Formula, Symmetry, Method, Result
V3Co2Pt3, Pmmm, r²SCAN, magnitude of the Co spin magnetic moment with spin-orbit coupling 1.51 μ_B
SnPuRbSe3, P21/m, r2SCAN+rVV10, magnitude of the Pu spin magnetic moment with spin-orbit coupling 4.62 μ_B; net spin moment with SOC 4.85 μB per formula unit
BiMnFeAmO6, P21, r2SCAN+U, magnitude of the Mn spin magnetic moment with spin-orbit coupling 2.74 μ_B; magnitude of the Fe spin magnetic moment with spin-orbit coupling 3.33 μ_B; magnitude of the Am spin magnetic moment with spin-orbit coupling 5.22 μ_B; net spin moment with SOC 1.17 μB per formula unit
Ir5Mn, Cmmm, r²SCAN, magnitude of the Mn spin magnetic moment with spin-orbit coupling 3.40 μ_B; net spin moment with SOC 2.29 μB per formula unit